GaAs (gallium monoarsenide), phosphorus incorporated on the gallium sublattice, charge 0, atom: Ga with 4 As at 2.42 to 2.48 Å, 3.9 Å from the defect
functional: DFT (r2SCAN)
remark: metastable, as the same atoms form a lower defect
ground-state partial charge on gallium from Bader analysis: 0.65 e
Δq_Bader(Ga) relative to the pristine bulk: -0.02 e

pristine surface of amorphous InGaZnO4, surface Ga atom (bonded to 3 O, and to F of the adsorbate; 1.2 Å below the adsorbate-free surface's top heavy atom) beside intact adsorbed WF6, areal coverage of 0.86 per square nanometer
functional: r2SCAN on r2SCAN+rVV10 geometries
remark: one small patch, and a learned potential made the glass; partly dissociated, with a bond stretched by over 18%; a bond of the surface opens
Bader effective charge of gallium in the ground state: 1.99 e
net Bader charge of the core-ionized gallium atom, core-hole charge included: 2.39 e

beta-Ga2O3 (010) (clean surface), surface Ga atom (bonded to 3 O, and to N of the adsorbate; 0.1 Å above the adsorbate-free surface's top heavy atom) beside the adsorbed product of the step SiMe3(NMe2) → SiMe3* + NMe2*, areal coverage of 0.73 per square nanometer
functional: r2SCAN on r2SCAN+rVV10 geometries
remark: the surface is metastable, as it has a lower form; the product may have lower forms
Bader effective charge of gallium in the ground state: 1.84 e
net Bader charge of the core-ionized gallium atom, core-hole charge included: 2.17 e

bare GaN(10-10) surface, surface Ga atom (bonded to 3 N, and to O of the adsorbate; level with the adsorbate-free surface's top heavy atom; Ga-N 1.90 to 1.93 Å, Ga-adsorbate O 1.87 Å) beside reacted acetylacetone (enol) (split into C5H7O2 (on Ga) and H (on N)), areal coverage of 1.01 per square nanometer
functional: r2SCAN on r2SCAN+rVV10 geometries
remark: other products may be lower
Bader effective charge of gallium in the ground state: 1.72 e
net Bader charge of the core-ionized gallium atom, core-hole charge included: 2.06 e